According to r²SCAN+rVV10, monoclinic ZnRu15C64O64 in C2/m, no. 12 has a net magnetization of 0.00 μB per atom.